DFT results

We ran HSE on the V_{Si}–Sb_{Si} center in diamond cubic Si (remark: the host may rearrange around v_Si(-2)) and found that its binding energy (positive if they attract) (Sb_Si(+1) + v_Si(-2) → Sb_Si–v_Si(-1)) is 1.65 eV and its binding energy (positive if they attract) (Sb_Si(+1) + v_Si(-2) + e⁻ → Sb_Si–v_Si(-2)) is 1.67 eV.
We ran RPA+ on HSE06's orbitals on a Schottky pair in NaBr (rock-salt) and found that its formation energy (far apart and fully charged) is 2.08 eV.
We ran r²SCAN+rVV10 on C18H12F4MnN2O6 in P-1, No. 2 and found that its layer net moment is 5 μB per formula unit, its layer thickness between outermost nuclei is 5.39 Å, its layer spacing in the crystal is 3.09 Å and its shortest contact between layers is 2.33 Å.
When the La_{Zr}–Hf_{Zr} center in monoclinic ZrO2 is calculated with HSE (remark: the host may rearrange around Hf_Zr–La_Zr(+1)), the transition level above valence band (+2/+1) is 0.28 eV, the transition level below conduction band (+2/+1) is 4.93 eV, the transition level above valence band (+1/0) is 0.34 eV and the transition level below conduction band (+1/0) is 4.87 eV.
When Hf3B4 (011) in Immm, No. 71 (top layer Hf, then B) is calculated with r²SCAN, the work function is 3.28 eV.
When a Se_{Zn} center in Zn4Te3Se in P-43m, No. 215 is calculated with r²SCAN+rVV10 with HSE06 band edges, the unpaired electrons (charge +2) is 0.00, the unpaired electrons (charge +1) is 1, the unpaired electrons (charge 0) is 0.00 and the unpaired electrons (charge -2) is 0.00.
We ran r²SCAN on CeIr2Si2 (103) in I4/mmm, No. 139 (top layer Ir, then Si, pattern: 2 of 2 that end so) and found that its outer atoms move out from slab middle (Ir) is -0.40 Å.
We ran r²SCAN on Sc3ZnO (110) in Pm-3m, No. 221 (top layer ScZnO, then 2 Sc) and found that its work function is 2.87 eV.
When the (10-11) surface of C40 TaSi2 in P6222 (ending in 2 Si over Si and, on the other side, ending in Si over TaSi) is calculated with r²SCAN, the mean surface energy is 2.18 J/m² and the mean tensile surface stress averaged over directions is 2.0 N/m.
When La2Co3NiP4 (101) in P-4m2, No. 115 (top layer 0.5 La (out of 2 La), then NiP and, on the other side, top layer 1.5 La (out of 2 La), then CoP) is calculated with r²SCAN, the mean surface energy is 1.46 J/m² and the mean tensile surface stress averaged over directions is 1.7 N/m.
We ran r²SCAN+rVV10 on the (10-11) surface of Ba3OS2 in P-3m1 (ending in half a plane of O over Ba) and found that its calculated gap at face is 2.10 eV.
We ran r²SCAN+rVV10 with HSE06 band edges on W on Ta's site in AgCu2TaSe4 in P-42m and found that its zero phonon line (hole capture at charge 0) is 1.28 eV, its relaxation energy (hole capture at charge 0) is 0.05 eV, its emission peak if radiative (hole capture at charge 0) is 1.23 eV and its emission width at 300 K (hole capture at charge 0) is 0.12 eV.
When a H_{i} center in AgAlSiSe4 in I-4, No. 82 is calculated with HSE, the transition level above valence band (+1/-1) is 1.56 eV and the transition level below conduction band (+1/-1) is 1.38 eV.
When As on Se's site in AgGa2AsSe2 in I-4m2 is calculated with DD-RSH-CAM (remark: further charges may be stable), the transition level above valence band (0/-1) is 0.91 eV and the transition level below conduction band (0/-1) is 0.28 eV.
We ran HSE on Pd3P2S8 (0001) in P-3m1, No. 164 (top layer S, then P, from the bulk band edges) and found that its ionization potential is 7.16 eV.
We ran r²SCAN+rVV10 with HSE06 band edges on an In_{P} center in Sr3In2P4 in Pnnm, No. 58 (Wyckoff position 4g (0.25, 0.83, 0)) and found that its zero phonon line (hole capture at charge -1) is 0.73 eV, its relaxation energy (hole capture at charge -1) is 0.27 eV, its mean phonon energy (hole capture at charge -1) is 20 meV, its lower bound on the Huang Rhys factor (hole capture at charge -1) is 13.7, its classical barrier to nonradiative capture (hole capture at charge -1) is 0.20 eV and its emission peak if radiative (hole capture at charge -1) is 0.46 eV.